DFT results

CaSbSr (I4/mmm), under 8 GPa | LDA+SOC (remark: without LO-TO splitting) | ω_max(Γ): 243 cm-1